| crystal | symmetry | system | functional | result |
|---|---|---|---|---|
| LuCuHgAs2 | P3m1, no. 156 | - | HSEsol | calculated minimum direct band gap 0.225 eV |
| CsY5S8 | C2/m, no. 12 | -3.6% biaxial strain in the (001) plane, other dimensions held | HSE | calculated minimum direct band gap 3.047 eV |
| 2H delafossite cuprous aluminate | - | +2.4% uniaxial strain along [11-20], other dimensions held | HSE | calculated minimum direct band gap 3.996 eV; E(ε) − E(0) 5.050 meV/atom; uniaxial tensile stress (negative in compression) 6.803 GPa |
| K2TeBrCl5 | I4mm, no. 107 | - | GW (G0W0 from r²SCAN) | calculated minimum direct band gap 4.327 eV |
| C10H6Ga2F4N4 | C2/m | +3% uniaxial strain along [001], other dimensions held | rVV10 | calculated minimum direct band gap 3.775 eV |
| SnPb4Se5 | R-3m, no. 166 | +2.4% uniaxial strain along [1-100], other dimensions held | HSE | calculated minimum direct band gap 0.645 eV |
| Sn2Pb2GeSTe4 | Imm2 | -1% biaxial strain in the (001) plane | HSE06@PBE | calculated minimum direct band gap 0.927 eV |
| Ca3AsBrCl2 | P4/mmm, no. 123 | - | revTPSS | calculated minimum direct band gap 1.831 eV |